Calculated properties

crystal; space group; method; formation enthalpy [eV/atom]
trigonal Hf2SnS2Se4; No. 156; r2SCAN+D3(BJ)-ATM; -1.26
LuZnGa3; I4mm; PET-OMAD-S (machine-learned potential); -0.31
trigonal CsYSe2; No. 164; PBEsol; -1.73
HfSn3S3Se5; P3m1; LDA; -0.67
orthorhombic CdZn3SeTe3; No. 38; LDA; -0.45
orthorhombic Ga2AlP2N; No. 44; PBEsol; -0.51
SrSe3; P-421m; r2SCAN; -1.14
tetragonal MgMoCu2; No. 123; LDA; 0.12